First-principles data

According to DFT-HSE06, SrCa$_2$Pd$_2$ (P4/mbm, #127) (remark: doubtful) has an electronic DOS in a window of about ±0.2 eV centered on the Fermi energy of 0.245 states/eV per atom.
At the DFT-r2SCAN level, a (001)-oriented surface of TaNi$_4$P$_2$ (P4$_2$/mnm, #136) (7.0 Å thick film) shows an electronic DOS in a window of about ±0.2 eV centered on the Fermi energy of 0.716 states/eV per atom.